Computed values

HfZrSnS6 (#156) | PET-OMAD-S+D3(BJ) (machine-learned potential) | lowest optical phonon at the zone centre (negative if imaginary): 29.29 cm⁻¹
C15 HfW2 (#227) | DFT (PBEsol) | lowest optical phonon at the zone centre (negative if imaginary): 132.1 cm⁻¹